Computed values

[r2SCAN] YSbO4 (space group P2/c): enthalpy of formation = -2.6 eV atom⁻¹
[r2SCAN] CrNi3 (space group I4/mmm): enthalpy of formation = 0.0 eV atom⁻¹
[PBEsol] Cr5Si3 (space group P63/mcm), (11-20) surface: WF = 4.9 eV
[r2SCAN+rVV10] Nb2SeS2 (space group C2/c): enthalpy of formation = -1.2 eV atom⁻¹
[r2SCAN] InCmO3 (space group R3c): volume per atom = 14 Å³ per atom
[r2SCAN] ordered Mg0.6Cd0.4O (space group P2/m): net spin moment = 0.0 Bohr magnetons per atom
[r2SCAN] VWN3 (space group P21212) (remark: the magnetic order is undecided): net spin moment = 0.1 Bohr magnetons per atom
[r2SCAN+rVV10] ScPtGe2As5 (space group P-1): enthalpy of formation = -0.5 eV atom⁻¹
[r2SCAN] Ba3RhAs3 (space group P21/m), no spin: theoretical band gap = 0.0 eV
[r2SCAN] GaHfN (space group P3m1): volume per atom = 14 Å³ per atom
[r2SCAN] NaF (space group F-43m): enthalpy of formation = -2.8 eV atom⁻¹; vs experimental value: NaF (NaCl type, Fm-3m): formation enthalpy -136 kcal/mol (298 K)
[r2SCAN] Al2O3 (space group P4/m), (1 0 0) surface: surface energy = 1.3 J/m2; vs experimental value: Al2O3 (phase not stated): mean surface energy 0.905 J/m² (polycrystal)
[r2SCAN] Ba3RuO5 (space group P4/mmm): largest local moment = 0.67 μB, saturation magnetization = 0.00 T, E(lowest non-FM order) − E(FM) = -95 meV per magnetic atom
[r2SCAN] Zn2Ga2O5 (space group P21): net spin moment = 0.0 Bohr magnetons per atom
[r2SCAN+U] CoRh3O6 (space group R-3m) (remark: the magnetic order is undecided): largest local moment = 2.53 μB, saturation magnetization = 0.37 T, modulus of the electron spin polarization P(EF) = 17 %, E(lowest non-FM order) − E(FM) = 0.0 meV per magnetic atom
[r2SCAN] SrAlSbO4 (space group Pccn): enthalpy of formation = -2.6 eV atom⁻¹